Calculated properties

r2SCAN run on PtK2RbO2 [Pnnm] finished: bulk modulus divided by modulus of rigidity = 1.95, longitudinal speed of sound = 3.07 km/s, transverse sound velocity = 1.70 km/s, mean sound speed = 1.89 km/s, Θ_D = 197 K, minimum lattice thermal conductivity = 0.44 W/m-K